Simulation summary

Within PBE, the (010) surface of WP2 (Cmc21) (22.2 Å film) is found to have a density of states within about 0.2 eV of the Fermi level of 0.282 states/eV per atom.
Within PBE, a neutral missing arsenic atom in RuAsP (Pmn2₁, No. 31) (vs. pure elements, 24 atoms/cell) (remark: doubtful: it includes the strain energy of another functional's geometry) is found to have a formation energy of 2.60 eV.
Selenium incorporated on the arsenic sublattice (site 3 of 3) in ordered AlAs₀.₅Sb₀.₅ (P1, No. 1) (sublattice concentration 1/6) was studied in r²SCAN (remark: doubtful: it includes the strain energy of another functional's geometry), where its substitution energy equals 0.58 eV.
Zr4Co4Bi3Sb (P-43m) was studied in PBE (remark: doubtful), where its mean electronic relative permittivity equals 20.25 and its long-wavelength refractive index (mean over directions) equals 4.500.